rev-vdW-DF2 predicts that KAgPtF$_{6}$ (No. 149) has a ΔH$_{f}$ of -1.73 eV atom⁻¹.

MACE-MPA-0 (machine-learned potential) gives MgCaPt2Al2 (P-3m1) a ΔH$_{f}$ of -0.89 eV atom⁻¹.

r²SCAN+rVV10 predicts that Al6TeSe5 (C2/m) (remark: doubtful: it includes the strain energy of another functional's geometry) has a ΔH$_{f}$ of -0.40 eV atom⁻¹.

LDA predicts that Sr$_{2}$Cu$_{2}$ZnO$_{2}$Se$_{2}$ (No. 139) has a ΔH$_{f}$ of -1.61 eV atom⁻¹.

PET-OMat-S (machine-learned potential) gives Rb$_{3}$AgI$_{4}$ (No. 65) a ΔH$_{f}$ of -1.24 eV atom⁻¹.

LDA+SOC gives Fr2NaGaF6 (Fm-3m) a ΔH$_{f}$ of -2.97 eV atom⁻¹.

LDA predicts that YRu$_{2}$P$_{2}$ (No. 139) has a ΔH$_{f}$ of -1.12 eV atom⁻¹.

LDA predicts that CsAcS$_{2}$ (No. 194) has a ΔH$_{f}$ of -2.00 eV atom⁻¹.

LAK predicts that Ba2Zn (Amm2) (remark: doubtful: it includes the strain energy of another functional's geometry) has a ΔH$_{f}$ of -0.05 eV atom⁻¹.

PBEsol gives BaNi$_{3}$Li$_{2}$ (No. 191) a ΔH$_{f}$ of 0.08 eV atom⁻¹.

HSE06 predicts that ordered Si$_{0.5}$Sn$_{0.5}$ (No. 156) has a ΔH$_{f}$ of 0.15 eV atom⁻¹.

PET-OMat-S (machine-learned potential) predicts that YFe$_{2}$GeSi (No. 107) has a ΔH$_{f}$ of -0.58 eV atom⁻¹.

HSE06 gives NiGeO3 (R-3) a ΔH$_{f}$ of -1.64 eV atom⁻¹.

r2SCAN predicts that LaY$_{2}$HfO (No. 123) has a ΔH$_{f}$ of -1.14 eV atom⁻¹.

PBEsol gives B$_{2}$PN (No. 115) a ΔH$_{f}$ of -0.38 eV atom⁻¹.

SCAN gives HfTiPd$_{2}$Cu$_{2}$Al$_{2}$ (No. 115) a ΔH$_{f}$ of -0.69 eV atom⁻¹.